First-principles data

## bare Mo(110) surface relative to amorphous SiO₂ with 4.1 OH nm⁻², initial uptake of Mo(C6H6)2 after the inhibitor acetic acid (100 Pa; a full layer wherever it stays), 10 Pa precursor partial pressure
transition-state theory on optB88-vdW//r²SCAN+rVV10 (no better than guessing on published processes) results
remark: r2SCAN+rVV10 missed its lab check on sticking probabilities; first steps on ideal surfaces, not a film's selectivity; one patch of a glass that a learned potential made; the limits are for a further step that takes 1 s or no time; the slab has a lower form; this approach missed its lab check on selectivity; uptake on SiO2 is rough
lower bound on log10 of the ratio of uptake rates, Mo(110) to SiO₂, at 150 °C: -0.6
upper limit of the common logarithm of the uptake rate on Mo(110) divided by that on SiO₂, 150 °C: 16.3